Calculated properties

## ZrBrCl (C2/m, no. 12)
r2SCAN results
smallest principal value of the conduction-band effective mass tensor: 0.35 m0
DOS effective mass of electrons mde: 7.63 m0
CB to CB+1 separation ΔE at the CBM k-point: 1.02 eV
minimum CB to CB+1 separation ΔE_min around the CBM: 0.53 eV
effective hole mass mh* along the direction of smallest mass: 1.02 m0
mh* along the heaviest direction: 1.69 m0

## Cs2Sn2O3 (cesium tin oxide) (R-3m, no. 166)
a calculation of effective masses (r2SCAN on LDA's structure, without spin-orbit coupling) results
smallest principal value of the conduction-band effective mass tensor: 0.37 m0
largest principal value of the conduction-band effective mass tensor: 0.59 m0
DOS effective mass of electrons mde: 0.68 m0
CB to CB+1 separation ΔE at the CBM k-point: 0.00 eV
minimum CB to CB+1 separation ΔE_min around the CBM: 0.00 eV
mean hole effective mass mh*: 0.25 m0

## SrZnAsH (P3m1, no. 156)
a calculation of effective masses (r2SCAN on HSE06's structure, without spin-orbit coupling) results
smallest principal value of the conduction-band effective mass tensor: 0.13 m0
largest principal value of the conduction-band effective mass tensor: 0.88 m0
DOS effective mass of electrons mde: 0.26 m0
CB to CB+1 separation ΔE at the CBM k-point: 1.52 eV
minimum CB to CB+1 separation ΔE_min around the CBM: 1.43 eV
mean hole effective mass mh*: 0.52 m0

## CaMg5SbAs3 (P3m1, no. 156)
r2SCAN results
smallest principal value of the conduction-band effective mass tensor: 0.28 m0
largest principal value of the conduction-band effective mass tensor: 1.11 m0
DOS effective mass of electrons mde: 1.57 m0
CB to CB+1 separation ΔE at the CBM k-point: 0.54 eV
minimum CB to CB+1 separation ΔE_min around the CBM: 0.15 eV
effective hole mass mh* along the direction of smallest mass: 0.48 m0

## LiBaSb (lithium barium antimonide) (P63/mmc, no. 194)
r2SCAN+rVV10 results
smallest principal value of the conduction-band effective mass tensor: 0.315 m0
largest principal value of the conduction-band effective mass tensor: 0.841 m0
DOS effective mass of electrons mde: 1.117 m0
CB to CB+1 separation ΔE at the CBM k-point: 0.48 eV
effective hole mass mh* along the direction of smallest mass: 0.337 m0
mh* along the heaviest direction: 0.495 m0

## TlNbO3 (thallium niobium oxide) (R-3, no. 148)
r2SCAN+U+rVV10 results
smallest principal value of the conduction-band effective mass tensor: 1.06 m0
largest principal value of the conduction-band effective mass tensor: 1.84 m0
DOS effective mass of electrons mde: 4.18 m0
CB to CB+1 separation ΔE at the CBM k-point: 0.33 eV
minimum CB to CB+1 separation ΔE_min around the CBM: 0.17 eV
effective hole mass mh* along the direction of smallest mass: 0.61 m0

## Tl5S2I (I4/mcm, no. 140)
r2SCAN results
smallest principal value of the conduction-band effective mass tensor: 0.15 m0
largest principal value of the conduction-band effective mass tensor: 0.34 m0
DOS effective mass of electrons mde: 0.27 m0
CB to CB+1 separation ΔE at the CBM k-point: 0.18 eV
minimum CB to CB+1 separation ΔE_min around the CBM: 0.08 eV
effective hole mass mh* along the direction of smallest mass: 0.44 m0

## InTe (indium telluride) (Cmc21, no. 36)
r2SCAN results
smallest principal value of the conduction-band effective mass tensor: 0.29 m0
largest principal value of the conduction-band effective mass tensor: 0.33 m0
DOS effective mass of electrons mde: 0.30 m0
CB to CB+1 separation ΔE at the CBM k-point: 0.84 eV
minimum CB to CB+1 separation ΔE_min around the CBM: 0.68 eV
effective hole mass mh* along the direction of smallest mass: 0.27 m0
experiment: InTe (tetragonal, I4/mcm): electron mass = 0.09 m_e, hole mass = 0.26 m_e

## sulvanite-type Cu3TaTe4
a calculation of effective masses (r2SCAN on HSE06's structure, without spin-orbit coupling) results
smallest principal value of the conduction-band effective mass tensor: 1.06 m0
largest principal value of the conduction-band effective mass tensor: 1.06 m0
DOS effective mass of electrons mde: 2.41 m0
CB to CB+1 separation ΔE at the CBM k-point: 0.53 eV
minimum CB to CB+1 separation ΔE_min around the CBM: 0.38 eV
mean hole effective mass mh*: 0.62 m0

## Cu2MgTe2 (copper magnesium telluride) (P-3m1, no. 164)
PBE results
smallest principal value of the conduction-band effective mass tensor: 0.18 m0
largest principal value of the conduction-band effective mass tensor: 0.21 m0
DOS effective mass of electrons mde: 0.68 m0
CB to CB+1 separation ΔE at the CBM k-point: 2.16 eV
minimum CB to CB+1 separation ΔE_min around the CBM: 1.86 eV
effective hole mass mh* along the direction of smallest mass: 0.92 m0

## PdIBr (I41, no. 80)
r2SCAN+rVV10 results
smallest principal value of the conduction-band effective mass tensor: 0.76 m0
largest principal value of the conduction-band effective mass tensor: 1.39 m0
DOS effective mass of electrons mde: 2.72 m0
CB to CB+1 separation ΔE at the CBM k-point: 0.90 eV
minimum CB to CB+1 separation ΔE_min around the CBM: 0.45 eV
effective hole mass mh* along the direction of smallest mass: 2.27 m0

## CaTeO3 (Pnma, no. 62)
a calculation of effective masses (r2SCAN on HSE06's structure, without spin-orbit coupling) results
smallest principal value of the conduction-band effective mass tensor: 0.88 m0
largest principal value of the conduction-band effective mass tensor: 4.60 m0
DOS effective mass of electrons mde: 5.33 m0
CB to CB+1 separation ΔE at the CBM k-point: 0.26 eV
minimum CB to CB+1 separation ΔE_min around the CBM: 0.00 eV
absolute CBM offset between spin channels: 0.00 eV